Relaxed structures from a DFT study of interstitial O near the interface of amorphous Al2O3 on amorphous InGaZn4O7

They can include metastable forms and reference structures, such as a clean host or a free molecule. Learned potentials proposed many of the starting structures, and made any amorphous part.

A periodic cell (Al52Ga11In11O156Zn44, charge +2), relaxed in r2SCAN:
274
Lattice="11 0 0 0 11 0 0 0 25.5228" pbc="T T T"
O 2.176 0.338 0.024
Al 3.617 1.372 0.064
Zn 3.564 4.4 0.065
Zn 0.545 1.34 0.201
O 5.517 3.906 0.185
O 8.556 7.763 0.187
Al 10.674 4.592 0.371
Zn 2.253 6.965 0.374
Zn 5.087 8.659 0.409
Ga 6.649 0.516 0.523
Zn 10.512 7.917 0.453
O 6.998 9.745 0.604
In 7.556 5.828 0.677
O 3.205 8.846 0.803
Zn 8.626 2.331 1.42
O 6.019 7.211 1.448
O 2.992 5.607 1.457
O 3.954 1.903 1.719
O 10.425 1.576 1.844
O 6.883 1.389 2.127
O 7.761 4.001 2.078
O 0.878 7.611 2.091
In 7.753 8.461 2.134
O 10.845 4.483 2.165
In 5.705 3.202 2.273
Zn 4.468 6.521 2.38
Zn 1.353 5.712 2.585
O 8.72 6.623 2.595
Zn 2.366 8.891 2.633
Zn 10.718 10.905 2.772
O 9.552 9.372 2.965
O 1.683 10.687 3.042
Ga 3.063 0.961 3.051
Zn 0.351 2.783 3.173
O 4.895 4.881 3.326
Zn 10.489 7.68 3.507
In 8.97 4.823 3.634
O 3.809 7.907 3.625
O 6.972 9.586 3.677
Zn 6.349 0.601 3.821
O 2.168 2.426 3.838
O 4.428 10.969 3.789
O 5.446 2.488 4.412
Zn 5.249 8.995 4.41
O 1.957 5.468 4.451
Ga 8.687 10.023 4.612
O 10.224 3.379 4.729
In 3.448 3.863 4.651
O 10.323 0.173 4.789
Zn 5.773 5.778 4.814
O 0.975 8.396 4.819
O 9.978 6.335 5.055
Zn 2.637 7.284 5.074
Zn 1.107 10.358 5.106
O 7.695 0.452 5.338
O 7.59 5.018 5.271
O 6.407 7.405 5.545
Zn 4.376 0.622 5.64
Zn 9.459 1.609 5.849
In 0.393 4.853 5.764
Ga 8.18 6.879 5.894
O 8.959 8.676 5.853
O 2.509 0.289 6.12
In 6.475 3.269 6.146
O 4.676 4.688 6.081
O 5.03 9.772 6.205
In 10.826 7.996 6.564
O 1.869 3.622 6.665
O 3.313 7.685 6.835
Zn 1.564 1.704 6.89
Zn 6.67 10.775 6.865
O 5.471 1.463 7.056
O 8.234 2.479 7.108
Zn 5.385 8.115 7.173
Zn 2.971 9.625 7.261
O 10.774 1.52 7.53
O 0.593 6.206 7.454
O 0.92 9.466 7.48
O 8.748 6.858 7.73
Zn 4.691 5.119 7.96
O 6.252 4.015 8.207
Zn 2.361 6.837 8.248
Zn 9.751 2.891 8.445
O 6.825 9.637 8.408
Zn 4.258 1.202 8.537
Ga 2.004 3.842 8.523
O 5.65 6.753 8.493
Zn 0.143 10.872 8.494
Zn 6.985 2.282 8.681
Zn 7.331 5.612 8.718
O 2.625 2.149 8.919
O 3.905 10.306 8.868
Zn 10.287 5.757 8.957
O 3.142 5.14 9.132
In 8.363 8.456 9.113
O 8.825 4.473 9.229
O 0.429 4.034 9.417
O 9.599 10.105 9.577
O 5.741 1.353 9.914
O 2.314 7.698 9.925
O 8.633 2.01 10.018
Zn 5.702 10.208 9.998
O 1.215 0.012 10.173
O 7.57 7.05 10.426
O 10.37 7.141 10.365
Zn 5.604 7.246 10.35
Ga 8.541 0.298 10.592
In 2.85 9.61 10.554
Ga 8.439 3.687 10.916
In 2.227 1.698 10.985
Ga 1.039 7.226 11.131
Zn 3.446 5.079 11.164
O 4.764 8.808 11.155
Zn 10.882 10.033 11.187
O 7.232 10.259 11.247
Ga 5.463 2.411 11.375
O 6.667 3.818 11.362
Zn 0.454 4.321 11.394
O 3.772 3.168 11.574
O 3.507 0.235 11.774
O 9.632 4.791 11.765
Zn 8.959 6.821 11.782
O 4.925 6.111 11.866
O 1.045 8.825 12.05
O 0.655 2.516 12.1
O 1.696 5.727 12.067
O 9.611 0.16 12.169
Zn 6.393 5.252 12.737
Zn 4.409 7.801 12.732
Ga 10.178 1.726 12.992
Zn 7.992 9.972 12.985
O 5.67 1.511 13.098
O 8.565 2.647 13.056
O 9.078 8.397 13.303
Al 4.109 0.482 13.389
O 8.048 6.024 13.471
Zn 9.339 4.641 13.7
Zn 0.013 8.617 13.726
Zn 4.238 3.235 13.945
O 2.961 7.535 13.888
O 3.116 1.646 14.15
Ga 7.083 2.329 14.127
Al 1.955 6.047 14.078
Zn 1.487 2.703 14.191
O 6.432 8.266 14.236
O 6.152 3.982 14.26
O 2.748 4.44 14.257
O 0.299 6.791 14.301
O 4.267 9.956 14.349
O 0.074 1.252 14.45
O 10.831 3.948 14.484
Al 8.132 7.435 14.577
O 7.211 10.612 14.655
O 5.668 7.136 14.822
O 1.277 9.706 14.814
Al 2.857 8.93 14.968
Al 5.76 9.819 15.372
Al 0.346 0 15.586
O 6.678 6.5 15.653
O 7.764 1.897 15.817
Al 5.887 4.695 15.956
O 1.892 6.009 16.045
O 9.114 7.667 16.02
O 9.69 10.363 15.958
Al 8.133 0.19 16.052
O 4.597 3.203 16.095
O 4.398 5.643 16.092
Al 0.256 6.771 16.09
Al 10.899 3.891 16.209
Al 3.011 4.403 16.173
O 1.573 3.219 16.303
O 5.341 0.206 16.593
O 3.208 8.437 16.606
O 7.471 4.366 16.835
O 10.295 5.481 16.789
O 6.288 8.924 16.8
Al 9.763 8.944 17.033
O 0.857 0.552 17.094
Al 4.853 1.825 17.147
O 0.401 8.273 17.081
O 9.839 3 17.234
Al 3.491 6.483 17.43
Al 7.989 2.679 17.497
Al 1.629 1.979 17.579
Al 8.712 5.414 17.602
O 7.732 10.997 17.771
Al 1.97 8.693 17.87
O 3.3 1.545 17.967
O 3.103 4.714 17.973
Al 6.382 7.628 17.999
Al 6.077 10.321 18.063
O 6.201 2.492 18.172
O 7.755 6.634 18.433
O 5.01 6.64 18.476
O 2.418 7.211 18.652
O 9.486 9.455 18.699
O 1.081 2.95 18.942
O 2.261 10.07 18.885
O 8.799 1.929 19.043
Al 10.201 3.094 19.134
O 9.121 4.587 19.155
O 5.997 8.92 19.209
Al 8.947 0.172 19.264
Al 3.352 0.394 19.319
O 5.125 0.251 19.365
Al 2.502 4.2 19.525
Al 5.738 3.135 19.743
O 3.94 3.111 20.128
O 6.432 4.747 20.062
O 1.105 5.307 20.087
Al 5.145 5.962 20.11
Al 9.988 8.535 20.099
Al 8.121 5.635 20.197
O 0.715 8.425 20.169
O 10.674 0.278 20.285
Al 1.996 6.975 20.359
O 9.202 7.064 20.446
Al 1.185 10.163 20.458
O 7.769 10.85 20.587
O 3.537 5.59 20.659
Al 5.01 8.671 20.659
O 2.437 0.46 20.832
Al 6.131 0.396 20.953
O 10.519 3.046 20.964
O 3.283 8.36 21.016
O 5.927 2.131 21.18
O 5.833 7.172 21.22
Al 0.556 4.379 21.454
Al 10.746 1.448 21.701
O 9.523 9.21 21.68
O 5.266 10.035 21.697
Al 4.258 2.657 21.88
O 8.376 5.564 22.045
O 2.174 3.78 22.066
O 1.81 6.654 22.167
Al 8.999 7.322 22.209
Al 8.414 10.511 22.256
O 0.948 10.084 22.386
Al 3.265 5.356 22.544
Al 2.345 0.342 22.623
O 9.237 1.152 22.554
O 3.964 1.172 22.8
O 4.704 4.117 22.834
Al 2.942 8.092 22.787
O 6.828 0.358 22.991
O 1.06 1.634 22.974
O 10.776 4.823 22.995
O 7.609 7.962 23.025
Al 5.954 7.239 23.126
O 4.189 6.855 23.189
O 10.415 7.504 23.29
O 7.543 3.404 23.413
Al 8.95 4.596 23.369
Al 10.608 9.325 23.403
Al 5.049 10.588 23.427
O 3.242 9.869 23.527
Al 7.896 1.689 23.567
Al 0.796 6.369 23.685
Al 1.635 3.284 23.802
O 8.952 9.967 23.924
Al 6.032 4.237 24.018
O 2.266 5.109 24.119
O 5.741 8.893 24.121
O 6.526 5.9 24.23
O 1.909 7.886 24.256
Al 7.692 8.905 24.579
O 3.021 2.755 24.771
Al 2.11 9.588 25.05
O 5.047 0.435 25.112
O 0.391 3.176 25.136
O 0.284 9.567 25.118
O 9.063 4.739 25.153
O 8.017 1.492 25.289
O 0.328 6.159 25.453

A periodic cell (Al52Ga11In11O156Zn44, charge +2), relaxed in r2SCAN:
274
Lattice="11 0 0 0 11 0 0 0 25.5228" pbc="T T T"
Al 3.617 1.402 0.064
Zn 3.564 4.43 0.073
Zn 0.541 1.366 0.208
O 5.517 3.928 0.188
O 8.557 7.783 0.191
Al 10.666 4.614 0.372
Zn 2.239 7.001 0.4
Zn 5.086 8.683 0.405
Ga 6.649 0.532 0.527
Zn 10.51 7.939 0.461
O 6.993 9.76 0.608
In 7.554 5.838 0.678
O 3.206 8.877 0.811
Zn 8.63 2.332 1.44
O 6.013 7.221 1.437
O 2.986 5.627 1.461
O 3.945 1.912 1.726
O 10.424 1.571 1.849
O 6.883 1.391 2.139
O 7.756 4.003 2.076
O 0.88 7.616 2.084
In 7.745 8.462 2.133
O 10.837 4.489 2.165
In 5.702 3.202 2.277
Zn 4.474 6.522 2.379
Zn 1.349 5.713 2.589
O 8.715 6.62 2.59
Zn 2.364 8.896 2.651
Zn 10.721 10.9 2.792
O 9.543 9.368 2.963
O 1.675 10.683 3.049
Ga 3.054 0.952 3.053
Zn 0.346 2.785 3.168
O 4.89 4.878 3.326
Zn 10.476 7.668 3.498
In 8.957 4.819 3.637
O 3.799 7.893 3.627
O 6.957 9.561 3.685
Zn 6.34 0.576 3.815
O 2.157 2.418 3.84
O 4.424 10.954 3.771
O 5.426 2.475 4.415
O 1.949 5.444 4.449
Zn 5.238 8.968 4.426
In 3.445 3.847 4.644
Ga 8.677 9.996 4.617
O 10.208 3.358 4.721
O 10.31 0.147 4.798
Zn 5.751 5.769 4.83
O 0.957 8.356 4.799
O 9.963 6.305 5.056
Zn 2.626 7.261 5.071
Zn 1.078 10.313 5.171
O 7.678 0.423 5.338
O 7.571 5.002 5.271
Zn 4.371 0.612 5.622
O 6.386 7.388 5.572
Zn 9.443 1.587 5.842
In 0.382 4.826 5.758
O 8.943 8.641 5.848
Ga 8.157 6.851 5.911
O 2.516 0.286 6.115
In 6.462 3.248 6.147
O 4.662 4.662 6.085
O 4.986 9.752 6.206
In 10.806 7.953 6.553
O 1.852 3.606 6.677
O 3.306 7.651 6.828
Zn 1.545 1.692 6.852
Zn 6.646 10.735 6.853
O 5.46 1.429 7.061
O 8.214 2.445 7.1
Zn 5.391 8.103 7.215
Zn 2.975 9.594 7.258
O 0.901 9.488 7.36
O 10.767 1.5 7.521
O 0.58 6.174 7.45
O 8.726 6.815 7.741
Zn 4.681 5.079 7.965
O 6.24 3.97 8.212
Zn 2.366 6.784 8.226
Zn 9.722 2.842 8.437
O 6.768 9.529 8.352
Zn 4.224 1.112 8.522
Ga 1.981 3.799 8.536
O 5.605 6.711 8.529
Zn 0.145 10.838 8.468
Zn 6.947 2.214 8.666
Zn 7.301 5.569 8.756
O 2.623 2.112 8.924
Zn 10.263 5.705 8.929
O 3.875 10.227 8.897
O 3.128 5.094 9.138
In 8.312 8.407 9.143
O 8.811 4.413 9.233
O 0.421 4.005 9.45
O 9.602 10.033 9.52
O 5.72 1.241 9.884
O 2.276 7.662 9.888
O 8.619 1.926 10.003
Zn 5.677 10.103 9.981
O 1.208 10.93 10.136
O 7.534 6.964 10.423
O 10.351 7.042 10.371
Zn 5.544 7.186 10.398
Ga 8.575 0.214 10.592
In 2.871 9.514 10.63
Ga 8.411 3.599 10.896
In 2.173 1.637 10.953
Zn 3.461 5.046 11.139
Ga 1.024 7.168 11.098
Zn 10.884 9.925 11.129
O 7.282 10.098 11.139
O 4.777 8.756 11.236
Ga 5.442 2.285 11.349
O 6.634 3.698 11.304
Zn 0.401 4.3 11.425
O 3.775 3.116 11.6
O 3.378 0.181 11.814
O 9.562 4.703 11.812
Zn 8.92 6.684 11.766
O 4.904 6.05 11.915
O 9.643 0.045 12.141
O 0.646 2.487 12.098
O 1.698 5.696 12.078
O 1.029 8.743 12.051
Zn 6.277 5.025 12.744
Ga 10.184 1.61 12.938
Zn 7.753 9.732 12.947
O 5.634 1.288 12.981
Zn 4.835 7.76 13.007
O 8.554 2.485 13.059
O 9.073 8.232 13.23
Al 4.036 0.462 13.394
O 7.858 5.88 13.472
Zn 9.156 4.448 13.731
Zn 10.978 8.566 13.715
Zn 4.205 3.229 13.788
Al 2.076 6.108 13.944
O 3.099 7.56 13.869
O 6.444 8.446 14.04
O 3.09 1.687 14.146
Ga 7.093 1.913 14.097
Zn 1.446 2.741 14.182
O 6.193 3.595 14.184
O 2.847 4.526 14.303
O 0.076 1.28 14.441
O 0.483 6.837 14.419
Al 7.88 7.413 14.364
O 4.251 10.005 14.402
O 10.809 4.026 14.463
O 7.256 10.815 14.619
O 1.28 9.695 14.78
Al 2.876 8.938 14.944
O 5.53 6.027 15.015
Al 5.83 9.785 15.273
Al 0.396 0.018 15.544
Al 5.972 4.429 15.795
O 7.845 1.926 15.879
O 8.84 8.098 15.973
O 9.744 10.402 15.975
Al 8.187 0.232 16.101
O 4.572 3.243 16.102
O 8.124 6.795 16.056
Al 10.898 3.99 16.182
Al 3.052 4.41 16.185
O 4.692 5.727 16.24
O 2.138 6.062 16.159
Al 0.534 6.767 16.178
O 1.58 3.302 16.293
O 5.401 0.26 16.563
O 3.182 8.473 16.62
O 7.499 4.411 16.738
O 10.373 5.616 16.798
O 6.212 8.905 16.775
O 0.916 0.572 17.052
O 0.397 8.303 17.094
Al 9.821 9.074 17.127
Al 4.878 1.851 17.151
O 9.903 3.066 17.218
Al 1.632 2.028 17.549
Al 8.052 2.775 17.488
Al 8.658 5.585 17.479
Al 3.482 6.603 17.472
O 7.767 10.934 17.792
O 3.308 1.601 17.946
Al 1.972 8.783 17.899
O 3.255 4.782 17.965
Al 6.069 10.366 18.024
Al 6.373 7.713 18.078
O 6.23 2.565 18.152
O 7.716 6.691 18.543
O 4.963 6.791 18.558
O 2.37 7.275 18.666
O 9.552 9.515 18.776
O 1.122 3.016 18.917
O 2.269 10.149 18.908
O 8.841 1.966 18.998
O 9.084 4.637 19.04
Al 10.224 3.179 19.096
O 6.029 9.025 19.237
Al 8.966 0.225 19.296
O 5.133 0.329 19.333
Al 3.358 0.486 19.332
Al 2.549 4.256 19.506
Al 5.745 3.18 19.733
O 3.942 3.134 20.12
O 6.426 4.79 20.058
O 1.134 5.349 20.068
Al 5.157 6.011 20.139
Al 8.142 5.679 20.154
O 0.75 8.492 20.206
Al 10.03 8.567 20.158
O 10.692 0.344 20.309
Al 2.006 7.025 20.382
O 9.289 7.068 20.465
Al 1.198 10.232 20.492
O 7.787 10.916 20.606
O 3.546 5.621 20.664
Al 5.018 8.718 20.666
Al 6.137 0.441 20.929
O 2.455 0.52 20.857
O 10.523 3.115 20.93
O 3.297 8.389 21.027
O 5.93 2.171 21.172
O 5.846 7.229 21.235
Al 0.579 4.43 21.445
Al 10.742 1.525 21.703
O 9.524 9.253 21.703
O 5.261 10.098 21.684
Al 4.261 2.691 21.88
O 8.37 5.585 22.023
O 2.184 3.818 22.067
O 1.815 6.682 22.173
Al 9.009 7.33 22.22
Al 8.421 10.563 22.277
O 0.955 10.132 22.411
O 9.243 1.21 22.569
Al 3.27 5.384 22.554
Al 2.347 0.392 22.651
O 3.969 1.216 22.821
O 4.706 4.149 22.834
Al 2.957 8.123 22.801
O 6.834 0.394 23.005
O 1.057 1.689 22.97
O 10.779 4.856 22.984
O 7.626 7.979 23.04
Al 5.963 7.269 23.134
O 4.197 6.879 23.193
O 10.425 7.537 23.296
O 7.538 3.436 23.414
Al 8.946 4.625 23.356
Al 10.611 9.36 23.419
Al 5.057 10.629 23.426
O 3.254 9.898 23.529
Al 7.894 1.727 23.584
Al 0.802 6.398 23.695
Al 1.633 3.323 23.808
O 8.955 10.007 23.94
Al 6.029 4.264 24.023
O 2.265 5.14 24.123
O 5.747 8.924 24.112
O 6.528 5.924 24.232
O 1.919 7.912 24.264
Al 7.7 8.93 24.586
O 3.017 2.789 24.78
O 5.048 0.461 25.118
O 0.386 3.201 25.138
O 9.062 4.768 25.14
O 0.288 9.587 25.132
Al 2.114 9.614 25.055
O 8.012 1.521 25.303
O 2.173 0.371 25.519
O 0.324 6.179 25.454

A periodic cell (Al52Ga11In11O156Zn44, charge +2), relaxed in HSE06:
274
Lattice="11 0 0 0 11 0 0 0 25.5228" pbc="T T T"
Al 3.629 1.383 0.035
Zn 3.588 4.423 0.045
Zn 0.563 1.376 0.172
O 5.539 3.924 0.162
O 8.568 7.784 0.166
Al 10.692 4.621 0.345
Zn 2.245 6.998 0.364
Zn 10.523 7.937 0.427
Zn 5.101 8.673 0.367
Ga 6.658 0.524 0.493
O 7.003 9.753 0.57
In 7.58 5.849 0.654
O 3.213 8.868 0.771
Zn 8.639 2.323 1.401
O 3.007 5.636 1.427
O 6.029 7.224 1.407
O 3.973 1.895 1.693
O 10.448 1.581 1.82
O 6.89 1.386 2.099
O 7.79 4.005 2.052
O 10.871 4.504 2.132
O 0.89 7.619 2.085
In 7.756 8.467 2.099
In 5.744 3.214 2.243
Zn 4.484 6.542 2.358
Zn 1.38 5.72 2.571
O 8.696 6.619 2.563
Zn 2.386 8.906 2.608
Zn 10.72 10.91 2.755
O 9.55 9.372 2.931
Ga 3.078 0.978 3.034
O 1.696 10.7 3.032
Zn 0.356 2.807 3.151
O 4.91 4.894 3.287
Zn 10.495 7.695 3.502
In 8.97 4.836 3.619
O 3.814 7.916 3.617
O 6.972 9.577 3.637
O 4.422 0.012 3.819
Zn 6.334 0.631 3.818
O 2.193 2.448 3.813
O 5.521 2.539 4.354
O 1.975 5.458 4.445
Zn 5.288 8.96 4.422
In 3.482 3.874 4.585
Ga 8.672 10.002 4.579
O 10.228 3.397 4.697
O 10.304 0.157 4.761
Zn 5.785 5.743 4.811
O 0.966 8.39 4.831
O 9.989 6.317 5.03
Zn 2.639 7.296 5.069
Zn 1.087 10.349 5.081
O 7.687 0.416 5.325
O 7.603 5.019 5.263
O 6.383 7.381 5.555
Zn 4.298 0.511 5.69
In 0.405 4.844 5.742
Zn 9.432 1.567 5.848
O 8.957 8.636 5.79
Ga 8.16 6.866 5.886
In 6.458 3.242 6.136
O 4.661 4.656 6.06
O 2.436 0.239 6.181
O 5.043 9.734 6.2
In 10.795 7.955 6.547
O 1.806 3.612 6.712
Zn 1.532 1.7 6.933
O 3.28 7.672 6.853
Zn 6.648 10.759 6.855
O 5.415 1.444 7.03
O 8.188 2.433 7.094
Zn 5.348 8.092 7.197
O 0.558 6.176 7.447
Zn 2.853 9.575 7.355
O 10.732 1.472 7.542
O 0.841 9.388 7.528
O 8.718 6.869 7.723
Zn 4.685 5.108 7.945
O 6.248 4.005 8.177
Zn 2.319 6.813 8.26
Zn 9.693 2.834 8.437
O 6.804 9.623 8.406
Zn 4.217 1.151 8.535
O 5.628 6.736 8.533
Zn 0.093 10.822 8.518
Ga 1.974 3.839 8.557
Zn 6.933 2.26 8.681
Zn 7.32 5.606 8.713
O 2.601 2.142 8.937
O 3.858 10.265 8.903
Zn 10.288 5.725 8.983
O 3.141 5.124 9.132
In 8.314 8.439 9.121
O 8.815 4.442 9.21
O 0.43 4.028 9.489
O 9.561 10.052 9.603
O 5.683 1.332 9.901
O 2.296 7.692 9.931
O 8.589 1.968 10.016
Zn 5.683 10.169 10.002
O 1.214 10.962 10.166
O 7.567 7.042 10.446
O 10.375 7.048 10.43
Zn 5.578 7.217 10.408
Ga 8.553 0.266 10.649
In 2.866 9.564 10.639
Ga 8.415 3.653 10.878
In 2.171 1.671 10.97
Ga 1.044 7.207 11.143
Zn 3.488 5.096 11.168
O 4.768 8.796 11.207
Zn 10.89 9.987 11.191
O 6.651 3.756 11.346
O 7.198 10.28 11.255
Ga 5.427 2.368 11.37
Zn 0.41 4.313 11.465
O 3.755 3.163 11.603
O 3.393 0.232 11.839
O 9.564 4.722 11.807
Zn 8.931 6.79 11.843
O 4.949 6.101 11.956
O 0.654 2.492 12.145
O 1.719 5.715 12.088
O 1.031 8.781 12.084
O 9.656 0.126 12.152
Zn 6.391 5.131 12.755
Ga 10.162 1.66 13.008
Zn 4.812 7.874 12.968
Zn 7.735 9.737 12.992
O 5.59 1.468 13.07
O 8.535 2.542 13.114
O 9.06 8.316 13.334
Al 4.032 0.507 13.427
O 7.97 5.973 13.536
Zn 9.202 4.503 13.73
Zn 10.964 8.577 13.752
Zn 4.236 3.257 13.87
O 3.088 7.563 13.877
Al 2.062 6.105 13.961
O 6.447 8.481 14.058
O 3.111 1.71 14.22
Ga 7.076 2.044 14.153
Zn 1.442 2.677 14.191
O 6.184 3.818 14.293
O 2.819 4.513 14.313
O 0.449 6.799 14.372
O 4.229 10.018 14.401
O 0.048 1.231 14.489
O 10.801 3.946 14.477
Al 7.901 7.448 14.581
O 7.204 10.875 14.62
O 1.261 9.684 14.833
Al 2.856 8.934 14.963
O 5.23 6.694 15.286
Al 5.82 9.828 15.263
Al 0.317 10.963 15.605
O 6.554 6.41 15.713
O 7.835 1.94 15.895
Al 6.043 4.501 15.972
O 9.658 10.309 15.957
Al 8.154 0.228 16.09
O 4.582 5.736 16.1
O 2.06 6.032 16.145
Al 0.431 6.726 16.13
O 8.864 7.623 16.087
O 4.598 3.302 16.188
Al 10.874 3.885 16.189
Al 2.958 4.37 16.176
O 1.556 3.231 16.307
O 5.37 0.27 16.576
O 3.15 8.426 16.625
O 6.302 8.973 16.747
O 7.592 4.366 16.85
O 10.359 5.503 16.775
Al 9.672 8.874 17.013
O 0.84 0.544 17.1
O 0.342 8.243 17.072
Al 4.863 1.854 17.182
O 9.915 2.985 17.276
Al 8.061 2.702 17.543
Al 3.417 6.564 17.467
Al 1.602 1.976 17.58
Al 8.754 5.526 17.575
O 7.743 0.018 17.796
O 3.286 1.564 17.95
O 3.211 4.766 17.937
Al 1.901 8.736 17.88
Al 6.388 7.677 17.968
Al 6.074 10.366 18.018
O 6.226 2.554 18.172
O 4.979 6.723 18.451
O 7.724 6.653 18.466
O 2.348 7.249 18.666
O 9.486 9.46 18.681
O 1.131 2.994 18.936
O 2.256 10.1 18.884
O 8.829 1.958 19.071
Al 10.237 3.139 19.136
O 9.157 4.64 19.121
O 5.984 8.97 19.165
Al 8.96 0.19 19.261
O 5.128 0.302 19.333
Al 3.353 0.421 19.309
Al 2.55 4.236 19.495
Al 5.755 3.176 19.747
O 6.439 4.79 20.046
O 3.959 3.143 20.104
O 1.146 5.32 20.074
Al 5.163 6.014 20.077
Al 9.995 8.573 20.091
Al 8.137 5.671 20.168
O 0.72 8.466 20.172
O 10.681 0.296 20.274
Al 1.999 7.004 20.371
O 9.227 7.093 20.43
Al 1.189 10.197 20.461
O 3.563 5.617 20.631
Al 5.019 8.709 20.629
O 7.779 10.874 20.579
O 2.443 0.489 20.822
Al 6.142 0.431 20.924
O 10.557 3.066 20.952
O 3.298 8.379 20.999
O 5.928 2.16 21.171
O 5.849 7.22 21.188
Al 0.604 4.387 21.441
Al 10.761 1.465 21.691
O 9.531 9.237 21.671
O 5.267 10.078 21.66
Al 4.248 2.69 21.865
O 8.402 5.585 22.017
O 2.222 3.791 22.052
O 1.836 6.665 22.152
Al 9.021 7.34 22.189
Al 8.424 10.539 22.245
O 0.947 10.133 22.378
O 9.251 1.175 22.541
Al 3.293 5.375 22.525
Al 2.353 0.375 22.614
O 3.967 1.202 22.786
O 4.724 4.138 22.82
Al 2.976 8.108 22.769
O 6.84 0.383 22.968
O 1.072 1.67 22.956
O 10.807 4.841 22.968
O 7.632 7.973 23.008
Al 5.978 7.258 23.096
O 4.216 6.869 23.16
Al 8.975 4.623 23.343
O 10.44 7.524 23.259
O 7.57 3.43 23.396
Al 10.617 9.344 23.382
Al 5.06 10.614 23.396
Al 7.905 1.712 23.545
O 3.256 9.889 23.493
Al 0.819 6.388 23.662
Al 1.655 3.315 23.79
O 8.962 9.987 23.906
Al 6.056 4.259 23.999
O 2.287 5.131 24.094
O 5.755 8.913 24.077
O 6.546 5.92 24.208
O 1.934 7.905 24.223
Al 7.705 8.919 24.554
O 3.027 2.776 24.768
Al 2.122 9.606 25.013
O 5.058 0.448 25.082
O 0.405 3.208 25.111
O 9.086 4.776 25.123
O 0.3 9.572 25.09
O 8.017 1.508 25.263
O 0.347 6.186 25.424
O 2.184 0.356 25.499
